Calculated properties

According to LAK on r²SCAN geometries, an O atom (bonded to 1 In, 1 Ga and 2 Zn; 3.48 Å from the defect) at interstitial H (charge -1; as a hydroxyl; nearest metals Zn at 2.4 Å, Zn at 2.5 Å, Ga at 2.5 Å, Zn at 2.9 Å and Zn at 3.1 Å) in a-InGaZnO₄ (cooling rate 270 K/ps) (remark: such values missed their lab check; a learned potential made the glass; metals trap two of the electrons, and in HSE06 such forms are almost never as stable as charge +1) has a ¹⁷O QCC (C_Q) of -2.21 MHz.